Compound  Space group  Case  Theory  Bond length C-W (at the defect) [Å]
bixbyite In2O3  Ia-3  C on O's site next to W on In's site, charge +1, C1 symmetry  PBEsol at r²SCAN's lattice  1.845